{"compound": "zinc-blende InP", "system": "Mg–P defect pair (Mg_In–P_In), charge -1, C1 symmetry", "method": "DFT (r2SCAN)", "remark": "further local modes may be missing", "average P–P bond length over 3 bonds to the defect P in a 64-site supercell with one k-point [angstrom]": 2.256, "mean Mg–P distance over 3 neighbors of the defect Mg atom in a 64-site cell with one k-point [angstrom]": 2.527, "net spin magnetic moment [Bohr magnetons]": 0}
{"compound": "cubic GaP", "system": "antisite P on the Ga sublattice (P_Ga), charge 0, C3v symmetry", "method": "HSE06 at r²SCAN's lattice", "average P–P bond length over 3 bonds to the defect P in a 64-site supercell with one k-point [angstrom]": 2.221}